First-principles data

A neutral Ca interstitial in BaCaN4 (space group C2) (24-atom cell) was studied in OFR2, where its density of states within about 0.4 eV of the Fermi energy equals 0.528 states/eV per atom.

The Ni_Pd defect (4-fold site) in tetragonal La2Pd3CuAl4 (space group P-4m2) (1-in-12 replacement) was studied in HSE06, where its density of states within about 0.4 eV of the Fermi energy equals 0.590 states/eV per atom.

Within r²SCAN, the neutral B_i defect in rhombohedral Y3In4 (space group R-3) (28-atom host supercell, Y-rich regime) is found to have a ΔEf of 1.21 eV.

Within vdW-DF3-opt2, triclinic Hf4Zr3ScAl12 (space group P1) is found to have a density of states within about 0.4 eV of the Fermi energy of 0.599 states/eV per atom.

Within r2SCAN-L, the Ga_Si defect (6-fold site) in trigonal Zr2Ni12Si7 (space group P-3) (1-in-14 replacement) (remark: doubtful: it includes the strain energy of another functional's geometry) is found to have a substitution energy E_sub of 0.12 eV.

the (11-20) rhombohedral CsLaTe2 surface (space group R3m) (11.7 Å slab) was studied in PBEsol, where its IP equals 4.13 eV.

Within HSE06, the (1 1 0) orthorhombic AuAg3 surface (space group Cmcm) (9.9 Å slab) is found to have a density of states within about 0.2 eV of the Fermi energy of 0.186 states/eV per atom.

Within B1WC, triclinic ZnCdSn2As3Sb (space group P1) (remark: doubtful: it includes the strain energy of another functional's geometry) is found to have an excess enthalpy over a mechanical mixture of C2 Cd2Sn2As3Sb and C2 Zn2Sn2As3Sb of 5.974 meV per atom.